Simulation summary

* 3C-SiC, point defect Al_C, defect charge +1, spin moment 2 μB, concentration 1·10²⁰ cm⁻³, neglecting scattering by free electrons and holes: PBEsol (partly with r²SCAN force constants) + T-matrix and Boltzmann transport (remark: the same calculation in r2SCAN missed its lab check on dopants that give free carriers; the defect's scattering is probably a little low; leaves out scattering by the defect's spin or reorientation; may not be converged in the phonon mesh; rough, as its electronic state depends on the k-points; sensitive to a small gap between the defect's levels) phonon thermal conductivity at room temperature with defect-induced force-constant changes but no mass difference 176 W/m·K